{"compound": "MnCuGa", "space_group": "P63/mmc", "system": "(11-20) surface, 8.2 Å film", "method": "DFT-r2SCAN", "net magnetic moment [μB/atom]": 1.29}
{"compound": "monoclinic Si5Ge4Sn", "space_group": "C2", "system": "Sb dopant on a Sn site, dopant: Sb, 25%", "method": "DFT-r2SCAN", "remark": "doubtful: the k-mesh, or the interpolation on it, may be too coarse", "theoretical widest gap near the Fermi level [eV]": 0.591}
{"compound": "tetragonal RhCs4O4", "space_group": "I4/m", "system": "(100) surface plane, t_film = 12.9 Å", "method": "DFT-HSE06", "remark": "not the ground state; doubtful: two programs disagree under PBEsol", "net magnetic moment [μB/atom]": 0.33}
{"compound": "SrAg2GeSi", "space_group": "I4mm", "system": "(100) surface, 4.4 Å film", "method": "r2SCAN+rVV10", "surface energy [J/m2]": 1.15}